Task: estimate the GGA-PBE result for cadmium(II) sulfide (CdS) [P6_3mc].
Answer: density 4.609 g/cm³, mean distance to the nearest neighbour 2.566 Å, lattice constant a 4.193 Å, lattice constant c 20.52 Å and mean distance from the Cd site to its 4 nearest neighbours 2.566 Å
Measurements on CdS (hexagonal, P63mc) find a density of 4.82 g/cm³ (298 K).

Task: estimate the GGA-PBE result for ferrous selenide (FeSe) [P6_3mc] (remark: not the ground state).
Answer: density 5.083 g/cm³, mean distance to the nearest neighbour 2.417 Å, lattice constant a 3.901 Å, lattice constant c 6.684 Å and shortest distance from Fe to another atom 2.417 Å
In experiments on FeSe (P4/nmm), the density is 6.7 g/cm³ (300 K).

Task: estimate the PBE+D3(BJ) result for Hf3SnO8 [P-3m1].
Answer: density 7.807 g/cm³, mean distance to the nearest neighbour 2.103 Å, lattice constant a 3.226 Å, lattice constant c 18.46 Å and mean distance from the O site to its 3 nearest neighbours 2.103 Å

Task: estimate the GGA-PBEsol result for ordered Ti3Ga0.5Al0.5C [P4/mmm].
Answer: density 4.811 g/cm³, mean distance to the nearest neighbour 2.234 Å, lattice constant a 4.128 Å, lattice constant c 8.261 Å and mean distance from the Ga site to its 12 nearest neighbours 2.908 Å

Q: What does GGA-PBE give for Hf3TiSe8 [P-4m2]?
A: The density is 7.196 g/cm³, the mean distance to the nearest neighbour is 2.654 Å, the lattice constant a is 4.580 Å, the lattice constant c is 13.37 Å and the mean distance from the Se site to its 2 nearest neighbours is 2.654 Å.

Q: What does GGA-PBE give for ZrSi2C3 [P6_3mc]?
A: The density is 4.096 g/cm³, the mean distance to the nearest neighbour is 1.948 Å, the lattice constant a is 3.233 Å, the lattice constant c is 16.43 Å and the mean distance from the Zr site to its 4 nearest neighbours is 2.145 Å.

Q: What does DFT-LDA give for Ga3AlN3Sb [P3m1]?
A: The density is 5.712 g/cm³, the mean distance to the nearest neighbour is 2.012 Å, the lattice constant a is 3.116 Å, the lattice constant c is 13.83 Å and the mean distance from the Sb site to its 4 nearest neighbours is 3.009 Å.

Q: What does PBE+D3(BJ) give for ScVBr6 [P-31m]?
A: The density is 4.096 g/cm³, the mean distance to the nearest neighbour is 2.553 Å, the lattice constant a is 6.535 Å, the lattice constant c is 6.307 Å and the mean distance from the Br site to its 2 nearest neighbours is 2.590 Å.

Task: estimate the DFT-LDA result for Li2AgBi [P4/mmm] (P4/mmm order with 33% unlike pairs).
Answer: density 7.641 g/cm³ and mean distance to the nearest neighbour 2.799 Å

Task: estimate the GGA-PBE result for VPt2NiSi2 [Pmc2_1].
Answer: density 10.85 g/cm³, mean distance to the nearest neighbour 2.387 Å, lattice constant a 3.750 Å, lattice constant b 7.442 Å, lattice constant c 6.096 Å and mean distance from the Pt site to its 4 nearest neighbours 2.424 Å

Q: What does GGA-PBEsol give for Cd4ZnHgSe2Te4 [P3m1]?
A: The density is 6.175 g/cm³, the mean distance to the nearest neighbour is 2.689 Å, the lattice constant a is 4.441 Å, the lattice constant c is 21.79 Å and the mean distance from the Hg site to its 4 nearest neighbours is 2.685 Å.

Q: What does GGA-PBE give for platinum (Pt) (-0.5% (001) biaxial strain)?
A: The density is 20.80 g/cm³, the mean distance to the nearest neighbour is 2.791 Å, the shortest distance from Pt to its first shell of neighbours is 2.791 Å, the longest distance from Pt to its first shell of neighbours is 2.809 Å and the strain normal to the (001) plane is 0.748 %.
As measured, unstrained Pt (cubic, Fm-3m) has a density of 21450 kg/m³ (293 K).

Task: estimate the GGA-PBEsol result for Pb4SnTe5 [I4/mmm].
Answer: density 8.009 g/cm³, mean distance to the nearest neighbour 3.186 Å, lattice constant a 4.531 Å, lattice constant c 32.03 Å and mean distance from the Te site to its 6 nearest neighbours 3.204 Å

Q: What does r2SCAN meta-GGA give for Mg2Cd2SeTe3 [Pmmm]?
A: The density is 5.857 g/cm³, the mean distance to the nearest neighbour is 2.905 Å, the lattice constant a is 4.162 Å, the lattice constant b is 5.955 Å, the lattice constant c is 8.409 Å and the mean distance from the Mg site to its 6 nearest neighbours is 2.968 Å.

Task: estimate the GGA-PBEsol result for ordered W0.5Mo0.5O3 [Fm-3m] (+1% (001) biaxial strain).
Answer: density 5.613 g/cm³, mean distance to the nearest neighbour 1.881 Å, shortest distance from O to its first shell of neighbours 1.852 Å, longest distance from O to its first shell of neighbours 1.936 Å and strain normal to the (001) plane -0.132 %

Task: estimate the rev-vdW-DF2 result for Ge2SbAsS5 [P3m1].
Answer: density 4.369 g/cm³, mean distance to the nearest neighbour 2.644 Å, lattice constant a 3.791 Å, lattice constant c 15.34 Å and mean distance from the S site to its first shell of neighbours 2.700 Å